Calculated properties

crystal  space group  system  method  remark  result
2H-MoTe2  P6_3/mmc  point defect Li(Mo), 1/8 substitution  r2SCAN+rVV10  doubtful: the moment doesn't fit the electron count, so bands are partly filled on this k-mesh  total spin magnetic moment of the cell 3.125 Bohr magnetons; largest local spin magnetic moment μ_spin 0.755 Bohr magnetons
δ-Pd2Al3  -  point defect Pb(Al) (11-fold site), 1/27 substitution  SevenNet-0 (machine-learned potential)  -  energy of substitution 1.69 eV
EuFe2P2  I4/mmm  (101) surface, 3.5 Å film  hybrid DFT (HSE06)  -  net magnetic moment μ 2.51 μB per atom
CuZn2GaSe4  R3m  point defect V(Ga)^0, periodic cell with 32 atoms  DFT (LDA)  -  near-Fermi-level density of states (DOS, window half-width ≈ 0.4 eV) 0.295 states/eV per atom